First-principles data

When ordered Ge0.75Si0.25 (space group No. 160) (-2.25% biaxial strain in (0001), no Poisson relaxation) is calculated with PBEsol, the lowest Γ-point phonon frequency excluding acoustic modes (imaginary reported as negative) is 63.95 cm^-1.

We ran PBE on ordered PtGe0.5Si0.5 (space group No. 26) (uniaxial strain ∥ [010]: -4.5%) and found that its longest Ge–neighbour distance in the first coordination sphere is 3.022 Å and its mean transverse normal strain is 1.695 %.

We ran PBEsol on Ti2ZnSn (space group No. 47) (at 1.5 GPa) and found that its lattice parameter a is 2.913 Å, its b-axis lattice constant is 4.000 Å, its cell parameter along the c axis is 5.664 Å, its ρ_calc is 7.041 g/cm³, its ⟨d_NN⟩ is 2.746 Å and its shortest bond length from Ti to its first coordination sphere is 2.670 Å.

We ran HSE06 on RbFeH4 (space group P4/mmm) (remark: not the ground state) and found that its highest spin magnetic moment among all atomic sites is 1.322 μ_B.